Relaxed structures from a DFT study of an SnS-type monolayer of GeSe

They can include metastable forms, forms that only their symmetry keeps from distorting, and reference structures, such as a clean host or a free molecule. Many lattices were held, and may come from another functional.

A free-standing sheet (2 Ge and 2 Se atoms), relaxed in r2SCAN+rVV10:
4
Lattice="4.6158 0 0 0 3.7723 0 0 0 17" pbc="T T F"
Se 1.346 0 6.903
Ge 2.728 1.886 7.985
Ge 4.615 0 9.015
Se 1.381 1.886 10.097

A free-standing sheet (2 Ge and 2 Se atoms), relaxed in r2SCAN:
4
Lattice="4.7529 0 0 0 3.7529 0 0 0 17" pbc="T T F"
Se 1.392 0 6.909
Ge 2.787 1.876 7.986
Ge 0.022 0 9.014
Se 1.417 1.876 10.091

A free-standing sheet (2 Ge and 2 Se atoms), relaxed in PBEsol:
4
Lattice="4.0706 0 0 0 3.9433 0 0 0 17" pbc="T T F"
Se 1.145 0 6.862
Ge 2.458 1.972 7.916
Ge 4.018 0 9.084
Se 1.26 1.972 10.138

A free-standing sheet (2 Ge and 2 Se atoms), relaxed in LDA:
4
Lattice="4.0258 0 0 0 3.9126 0 0 0 17" pbc="T T F"
Se 1.121 0 6.877
Ge 2.443 1.956 7.904
Ge 3.962 0 9.096
Se 1.258 1.956 10.123
